Calculated properties

## Sr3CaAg4 (space group P4/mmm), Pb substituting for Ag, 1 in 16
vdW-DF-cx results
remark: doubtful: it includes the strain energy of another functional's geometry
ΔE_sub: -0.86 eV